DFT results

According to DFT (PBEsol), Ta5HfC3Si3 (space group Cm) (-3% biaxial strain in the (001) plane) has a density of states N(E) averaged over approximately EF ± 0.4 eV of 0.388 states/eV per atom, a strain energy per atom of 29.98 meV/atom and an average in-plane stress (σxx + σyy)/2 (tensile > 0) of -11.62 GPa. According to MS2, PbSiCSn (space group P3m1) has a density of states N(E) averaged over approximately EF ± 0.4 eV of 0.336 states/eV per atom. At the rev-vdW-DF2 level, Tl₅Te₃ (space group I4/mcm, #140) ((100) plane strained biaxially by +1%) shows a density of states N(E) averaged over approximately EF ± 0.4 eV of 0.332 states/eV per atom. According to DFT-LDA, SiSn (space group Cm, #8) (under biaxial strain of +3% in the (001) plane, other dimensions fixed) (remark: doubtful) has a density of states N(E) averaged over approximately EF ± 0.4 eV of 0.435 states/eV per atom.